r2SCAN run on monoclinic HfO2, (Mg_{Hf}–S_{O}) defect complex (remark: Mg_Hf–S_O(+4) may not be converged) finished: binding energy of the complex (Mg_{Hf}^× + S_{O}^•••• → (Mg_{Hf}-S_{O})^••••, positive if bound) = 4.20 eV
PBE0 run on alpha-quartz SiO2, (C_{O}–N_{O}) defect complex (remark: C_O–N_O(-1) has rearranged away from the named sites; C_O–N_O(-1) may not be converged) finished: binding energy of the complex (C_{O}^× + N_{O}′ → (C_{O}-N_{O})′, positive if bound) = 1.15 eV
HSE06 run on monoclinic ZrO2 (P21/c), Ti on Zr's site next to a vacancy of O finished: binding energy of the complex (Ti_{Zr}^• + V_{O}^•• → (Ti_{Zr}-V_{O})^•••, positive if bound) = 0.35 eV, binding energy of the complex (Ti_{Zr}^× + V_{O}^•• → (Ti_{Zr}-V_{O})^••, positive if bound) = 0.51 eV, binding energy of the complex (Ti_{Zr}^× + V_{O}^• → (Ti_{Zr}-V_{O})^•, positive if bound) = 0.99 eV, binding energy of the complex (Ti_{Zr}′ + V_{O}^• → (Ti_{Zr}-V_{O})^×, positive if bound) = 0.53 eV, binding energy of the complex (Ti_{Zr}′ + V_{O}^× → (Ti_{Zr}-V_{O})′, positive if bound) = 0.14 eV